Simulation summary

We ran rev-vdW-DF2 on the band of the C-C stretch of CH3 bonded to C (mixed with the symmetric N-C stretch of CH2 bonded to C and N; rock of CH3 bonded to C; the 2nd highest in wavenumber of 3 such; one mode per cell) at the reacting site after the step O-H* + SiMe3(NEt2) → O-SiMe2(NEt2)* + CH4 on α-cristobalite SiO₂(101) surface with 4.9 single silanol groups per nm² (in-plane cell area of 1.6 nm²) (remark: such values missed their lab check in r2SCAN+rVV10; the product may have lower forms) and found that its harm. freq. is 997 1/cm.